First-principles data

Compound	Space group	Theory	Result
monoclinic Ba$_{6}$Zn$_{2}$N	#14	r2SCAN	resistivity times mean free path along worst axis 213 ×10⁻¹⁶ Ω m²; spin polarisation of current -1 %
Mg2InSb2	P-3m1	r2SCAN+rVV10	resistivity times mean free path along worst axis 29.5 ×10⁻¹⁶ Ω m²
rhombohedral Sc$_{3}$MgPd$_{4}$	#166	r2SCAN	resistivity times mean free path along worst axis 9.94 ×10⁻¹⁶ Ω m²
Ca3CuIn3Ge2	P-62m	r2SCAN	resistivity times mean free path along worst axis 39.7 ×10⁻¹⁶ Ω m²
tetragonal MoPdPt$_{6}$	#123	r2SCAN	resistivity times mean free path along worst axis 25.5 ×10⁻¹⁶ Ω m²
tetragonal ZrCuP	#129	r2SCAN	resistivity times mean free path along worst axis 30.8 ×10⁻¹⁶ Ω m²
La5YTe6	C2/m	r2SCAN+rVV10	resistivity times mean free path along worst axis 16.6 ×10⁻¹⁶ Ω m²
hexagonal Hf$_{3}$Ru$_{3}$Ge$_{2}$Si	#189	r2SCAN	resistivity times mean free path along worst axis 54.8 ×10⁻¹⁶ Ω m²
Ag3FePd3O8	C2/m	r2SCAN+U	resistivity times mean free path along worst axis 524 ×10⁻¹⁶ Ω m²
Hf2ZrMn	Cmcm	r2SCAN	resistivity times mean free path along worst axis 69.7 ×10⁻¹⁶ Ω m²
hexagonal La$_{6}$PdGe$_{2}$	#189	r2SCAN	resistivity times mean free path along worst axis 35.7 ×10⁻¹⁶ Ω m²; spin polarisation of current 54 %
Ti$_{2}$InC MAX phase	-	r2SCAN	resistivity times mean free path along worst axis 85.2 ×10⁻¹⁶ Ω m²
YRhAu2	P4/mmm	r2SCAN	resistivity times mean free path along worst axis 43.3 ×10⁻¹⁶ Ω m²
monoclinic ZnIrCl$_{6}$	#5	r2SCAN+rVV10	resistivity times mean free path along worst axis 77.8 ×10⁻¹⁶ Ω m²; spin polarisation of current -100 %
tetragonal Mg$_{2}$IrPd	#123	r2SCAN	resistivity times mean free path along worst axis 15.4 ×10⁻¹⁶ Ω m²
monoclinic BaAgAmS$_{3}$	#12	r2SCAN+rVV10	resistivity times mean free path along worst axis 578 ×10⁻¹⁶ Ω m²; spin polarisation of current 100 %
tetragonal MgRh$_{2}$IrB	#123	r2SCAN	resistivity times mean free path along worst axis 11.5 ×10⁻¹⁶ Ω m²
Ba2Pd5Ag5	Pmmm	r2SCAN	resistivity times mean free path along worst axis 32.0 ×10⁻¹⁶ Ω m²
monoclinic CuSc$_{6}$Se$_{5}$	#12	r2SCAN	resistivity times mean free path along worst axis 39.0 ×10⁻¹⁶ Ω m²
Pd2Ag5	C2/c	r2SCAN	resistivity times mean free path along worst axis 14.2 ×10⁻¹⁶ Ω m²
tetragonal Ca$_{2}$MgPd$_{4}$Sn$_{3}$	#115	r2SCAN	resistivity times mean free path along worst axis 20.8 ×10⁻¹⁶ Ω m²
MnP-type ZrTe	#62	r2SCAN	resistivity times mean free path along worst axis 58.3 ×10⁻¹⁶ Ω m²
tetragonal La$_{4}$Ni$_{3}$Sb$_{8}$	#115	r2SCAN+rVV10	resistivity times mean free path along worst axis 259 ×10⁻¹⁶ Ω m²
orthorhombic Sr$_{2}$CuHfS$_{5}$	#36	r2SCAN	resistivity times mean free path along worst axis 854 ×10⁻¹⁶ Ω m²
orthorhombic Ti$_{2}$TaSb	#40	r2SCAN	resistivity times mean free path along worst axis 17.8 ×10⁻¹⁶ Ω m²; spin polarisation of current -11 %
monoclinic La$_{6}$Ag$_{3}$Ga	#11	r2SCAN	resistivity times mean free path along worst axis 51.8 ×10⁻¹⁶ Ω m²
tetragonal CrMn$_{2}$Ni	#123	r2SCAN	resistivity times mean free path along worst axis 16.9 ×10⁻¹⁶ Ω m²; spin polarisation of current 50 %
tetragonal CaLa$_{4}$Te$_{5}$	#139	r2SCAN+rVV10	resistivity times mean free path along worst axis 34.9 ×10⁻¹⁶ Ω m²
monoclinic Gd$_{2}$AlGe$_{2}$	#15	r2SCAN	resistivity times mean free path along worst axis 55.4 ×10⁻¹⁶ Ω m²; spin polarisation of current -23 %
tetragonal Cu$_{2}$InGeTe$_{4}$	#121	r2SCAN+rVV10	resistivity times mean free path along worst axis 68.4 ×10⁻¹⁶ Ω m²
monoclinic Pd$_{2}$Cu$_{6}$Ge	#12	r2SCAN	resistivity times mean free path along worst axis 15.0 ×10⁻¹⁶ Ω m²
orthorhombic Y$_{5}$Ir$_{2}$Ag$_{2}$	#64	r2SCAN	resistivity times mean free path along worst axis 28.4 ×10⁻¹⁶ Ω m²